Simulation summary

r2SCAN run on IrNiSn₄ (P4/mmm) finished: Sn 5p electron count per atom (filled states) = 2.6, occupied Sn 5p band center relative to the Fermi level = -3.96 eV
r²SCAN+rVV10 run on zirconium disulphide (ZrS₂) (I4/m) finished: formation energy relative to the convex hull = 65 meV/atom, cohesive energy (E_coh) = 5.78 eV per atom, mass per unit volume = 3.21 g/cm³; vs observed: ZrS2 (C6 (CdI2 type), P-3m1): density 3.87 g/cm³ (298 K); ZrS2 (P-3m1): cohesive energy 5.98 eV per atom (heats of formation)
r2SCAN run on CoCr₂Ru (Pmmm) finished: ⟨V_Bader⟩(Cr) = 11.2 Å^3, ⟨V_Bader⟩(Co) = 12.0 Å^3, ⟨V_Bader⟩(Ru) = 16.9 Å^3
r2SCAN run on GePd₃Sn₂ (P2₁/m) finished: DOS at EF = 0.32 per eV per atom
r2SCAN run on Ga₄In₄Sn (I4/mmm) finished: optical dielectric constant (real part, 633 nm) = -46, ε2 at 633 nm = 20
r2SCAN run on Li3NpSn2Se6 (C2/m) finished: largest sphere-integrated spin magnetic moment = 3.09 μB
r²SCAN+U run on Ag₂CrO₆P (C2/m) finished: mass per unit volume = 5.37 g/cm³
r2SCAN run on PTe₅Ti₄ (C2/m) finished: unscreened Drude plasma frequency ħω_p = 2.12 eV, minimum Drude plasma frequency over polarization directions = 1.25 eV, lowest plasmon energy ħω_pl = 18.11 eV, absorptance averaged over the solar spectrum in the opaque limit = 53 %, luminous transmittance of a 10 nm thick film = 38 %, width of the hyperbolic frequency range = 0.00 eV